- RaN₂ (C2/c), -0.75% isotropic strain within the (010) plane: r²SCAN d_max from Ra to its first coordination shell 3.132 Å, out-of-plane strain ε_⊥ for the (010) orientation 0.762 %